Q: What does HSE06 on r2SCAN geometries give for the P42/mnm phase of SnO2 containing 1.1×10²¹ vanadium atoms per cm³ in place of 4.17% of its tin atoms (periodically repeated neutral dopants, lattice constants fixed at the undoped r2SCAN values, no SOC) (remark: not checked against measurements)?
A: The mean energy of the second-lowest majority-spin V d level in the conduction band above the valence band edge is 5.28 eV, the lower band edge of the next-to-lowest majority-spin V d level inside the conduction band, above EV is 5.17 eV, the E_top(second-lowest V d level, majority spin, in CB) − E_VBM is 5.33 eV, the filling of the second-lowest majority-spin V d level in the conduction band is 0.0 % and the second-lowest majority-spin V d conduction-band level weight on V is 40 %.

Q: What does PBEsol ΔSCF on r2SCAN geometries give for Hf on Si's site next to P on Si's site in β-Si3N4 (P63/m) (charge -1, atom: Hf with 5 N at 2.01 to 2.30 Å, part of the defect) (remark: such values missed their lab check, which had only other elements; the frozen core may make Hf's shifts 10 to 20% too large)?
A: The Hf 4f core-level binding energy shift relative to substitutional Hf on the Si site in charge state 0 is -0.15 eV.

Task: estimate the r2SCAN + transition-state theory with a kT/h prefactor result for an O-vacancy defect close to the Al2O3-on-InAs(001) interface (InAs termination: In) (0.4 Å into the amorphous Al2O3 from interface 1, the upper cation-terminated (001) face of InAs against Al2O3, total charge 0, reaction: the O vacancy + H2 → 2 H on its cations) (remark: one path at one site in one model; the H2 is bound to the site; an end point may not be fully relaxed; may include a change elsewhere in the stack; not checked against measurements).
Answer: log10 kr (s⁻¹, ZPE-corrected, T = 125 °C) 1.4 and log10 kr (s⁻¹, ZPE-corrected, T = 400 °C) 6.3

Q: What does rev-vdW-DF2 give for MoCl5 adsorbed on the silicon-terminated (112) face of tetragonal MoSi2 already covered with 4.8 chlorine atoms per square nanometer (surface cell area 1.24 nm²) (remark: the surface itself rearranges; the layer rearranges into a higher form than its reference, and a lower one may exist; it may split as it lands)?
A: The nearest surface Si distance from adsorbate Mo is 2.42 angstrom, the shortest molybdenum-molybdenum bond from adsorbate to surface is 3.26 angstrom, the nearest surface Si distance from adsorbate Cl is 2.23 angstrom, the nearest surface Mo distance from adsorbate Cl is 2.55 angstrom and the d_max(Mo-Cl) within the adsorbate is 2.51 angstrom.